[CCSD(T) with measured sublimation enthalpies] reaction Ru(CH3)Cp(CO)2(g) + 5 NH3(g) → Ru(s) + 5 HCN(g) + 2 CO(g) + 7 H2(g) + CH4(g): ΔH_rxn(298 K) = 8.20 eV
[r2SCAN-D4//ωB97X-D3(BJ)] electron-attachment-induced dissociation of gaseous BH3(AsH3) into H and isomerized BH2(AsH3)⁻ (remark: not checked against measurements): thermodynamic energy threshold E_thr at 0 K = 0.54 eV
[r2SCAN+rVV10] substrate-free HfO2 film 8 cation layers thick, cut parallel to the (100) plane of the tetragonal P42/nmc crystal, indexing cell 3.6 × 3.6 × 5.2 Å, biaxial strain: -1.5%, adsorbates: none (remark: not checked against measurements; the film left that phase as it relaxed, and what it became depends on the search; the k-mesh can miss a band edge): ionisation potential averaged over the two faces = 5.83 eV, electron affinity averaged over both surfaces = 1.70 eV, calculated electronic band gap (counting any surface states) = 4.13 eV
[HSE06-D3(BJ)] hydroxylated alpha-Al2O3 (0001) carrying 15.3 × 10¹⁴ bridging OH/cm², band of the symmetric Si-C stretch of CH3 bonded to Si (mixed with the skeletal bend at Al bonded to six O; one mode per cell) at the reacting site after the step O-H* + SiMe3Cl → O-SiMe3* + HCl, A_cell = 1.4 nm² (remark: the product may have lower forms): mean length of the bonds involved in the stretch = 1.881 Å